Within DFT (LDA), BN [Fmm2] (biaxially strained by +1% in the (010) plane) is found to have a strain energy of 6.019 meV/atom and a ⟨σ_∥⟩ (tension positive) of 10.72 GPa. Within PET-OMAD-S (machine-learned potential), ScAgSe2 [P-3m1] (biaxially strained by +1.5% in the (0001) plane) is found to have a strain energy of 2.969 meV/atom and a ⟨σ_∥⟩ (tension positive) of 1.515 GPa. Within r²SCAN+D3(BJ), antifluorite Mg2Si ((001) plane strained biaxially by -2.4%, remaining dimensions unchanged) is found to have a strain energy of 12.65 meV/atom and a ⟨σ_∥⟩ (tension positive) of -4.168 GPa. 2H-ZnS (uniaxially strained by -3% along [0001]) was studied in Stillinger-Weber (force field), where its strain energy equals 4.040 meV/atom and its uniaxial stress (tension positive) equals -2.314 GPa. Within SevenNet-l3i5 (machine-learned potential), ZnSiN2 [R-3m] (+3% uniaxial strain along [1-100], other dimensions held) is found to have a strain energy of 12.21 meV/atom and a uniaxial stress (tension positive) of 14.05 GPa. Within DFT-r2SCAN, wurtzite SiGe (biaxially strained by +3.6% in the (0001) plane) is found to have a strain energy of 34.05 meV/atom and a ⟨σ_∥⟩ (tension positive) of 6.751 GPa. hcp Li [P63/mmc] (-3% uniaxial strain along [0001]) was studied in MEAM (force field), where its strain energy equals 1.784 meV/atom and its uniaxial stress (tension positive) equals -0.771 GPa. NiSi3P4 [I-42m] (-3% biaxial strain in the (001) plane) was studied in DFT (LDA), where its strain energy equals 18.67 meV/atom and its ⟨σ_∥⟩ (tension positive) equals -6.103 GPa. GaAl2P2Sb [P3m1] (+3% uniaxial strain along [0001], other dimensions held) was studied in DFT (LDA), where its strain energy equals 9.215 meV/atom and its uniaxial stress (tension positive) equals 4.303 GPa. Within PBE+D3, α-GaN (biaxially strained by +1.6% in the (11-20) plane) is found to have a strain energy of 6.651 meV/atom and a ⟨σ_∥⟩ (tension positive) of 5.808 GPa. 2H-SiC [P63mc] (+0.8% biaxial strain in the (0001) plane) was studied in DFT-PBEsol, where its strain energy equals 2.407 meV/atom and its ⟨σ_∥⟩ (tension positive) equals 4.660 GPa. HAlO2 [Pmn2_1] (biaxially strained by +3% in the (001) plane) was studied in DFT-PBE, where its strain energy equals 14.35 meV/atom and its ⟨σ_∥⟩ (tension positive) equals 9.865 GPa. InAl2NAs2 [I-4m2] (biaxially strained by +1% in the (001) plane) was studied in PET-OMat-S (machine-learned potential), where its strain energy equals 1.251 meV/atom and its ⟨σ_∥⟩ (tension positive) equals 1.014 GPa. zincblende AlSb (uniaxially strained by +1.5% along [110]) was studied in SevenNet-0 (machine-learned potential), where its strain energy equals 1.001 meV/atom and its uniaxial stress (tension positive) equals 0.696 GPa. Ge3Si [P3m1] (biaxially strained by -3% in the (0001) plane) was studied in PBE+D3(BJ), where its strain energy equals 24.41 meV/atom and its ⟨σ_∥⟩ (tension positive) equals -6.239 GPa. L11 PtCu [R-3m] (+3% biaxial strain in the (0001) plane, other dimensions held) was studied in MEAM (force field), where its strain energy equals 35.22 meV/atom and its ⟨σ_∥⟩ (tension positive) equals 12.35 GPa. fluorite-type SrCl2 [Fm-3m] (biaxially strained by -0.5% in the (110) plane) was studied in PBE+D3(BJ), where its strain energy equals 0.229 meV/atom and its ⟨σ_∥⟩ (tension positive) equals -0.269 GPa. Within PET-OMAD-S (machine-learned potential), Ge5Si [P3m1] (+2.25% biaxial strain in the (11-20) plane, other dimensions held) is found to have a strain energy of 11.23 meV/atom and a ⟨σ_∥⟩ (tension positive) of 3.376 GPa. ScInN2 [R-3m] ((10-10) plane strained biaxially by +2.4%, remaining dimensions unchanged) was studied in MACE-MPA-0 (machine-learned potential), where its strain energy equals 14.71 meV/atom and its ⟨σ_∥⟩ (tension positive) equals 7.581 GPa. Ca3PCl3 perovskite ((001) plane strained biaxially by +3%, remaining dimensions unchanged) was studied in DFT-PBEsol, where its strain energy equals 14.26 meV/atom and its ⟨σ_∥⟩ (tension positive) equals 2.905 GPa. Sn2GeSi [P-4m2] (+2.4% biaxial strain in the (001) plane) was studied in DFT-r2SCAN, where its strain energy equals 9.311 meV/atom and its ⟨σ_∥⟩ (tension positive) equals 2.203 GPa. Within AM05, chalcopyrite-type LiPN2 (uniaxial strain ∥ [100]: +2%, transverse dimensions constant) is found to have a strain energy of 2.755 meV/atom and a uniaxial stress (tension positive) of 5.158 GPa. alpha-quartz SiO2 [P3121] (+2.4% biaxial strain in the (0001) plane) was studied in PET-OMAD-S (machine-learned potential), where its strain energy equals 3.702 meV/atom and its ⟨σ_∥⟩ (tension positive) equals 1.821 GPa. Mg3NF3 [Pm-3m] (biaxially strained by -1.2% in the (111) plane) was studied in PET-OMAD-S (machine-learned potential), where its strain energy equals 2.547 meV/atom and its ⟨σ_∥⟩ (tension positive) equals -3.235 GPa.